Calculated properties

Task: estimate the r2SCAN+rVV10 result for tetragonal (P42/nmc) Hf0.5Zr0.5O2 with Ti on 12.5% of the cation sites (clamped to the polar phase's (111) plane at +2% biaxial strain, in its own lowest orientation, one quasi-random Hf14Zr14Ti4O64 cell) (remark: the tetragonal cell is distorted, and is tetragonal only on average).
Answer: CN_eff(O) 3.0 and mean bond length at O sites 2.092 Å